First-principles data

r2SCAN+D3(BJ) gives YbOCl (ytterbium oxychloride) (space group R-3m, no. 166) (-3% uniaxial strain along [11-20], other dimensions held) (remark: 4f levels left out) a calculated band gap of 5.1 eV.